Calculated properties

a-InGaZnO4 (low density, 5.53 g/cc), O atom (bonded to 2 In, 1 Ga and 1 Zn at 1.88 to 2.26 Å), defect-free, melt-quenched sample 5 by r2SCAN (remark: such values missed their lab check; a learned potential made the glass; the sign means little, as η is near 1) => electric quadrupole coupling constant C_Q of the O-17 nucleus 2.95 MHz, quadrupolar asymmetry parameter ηQ 1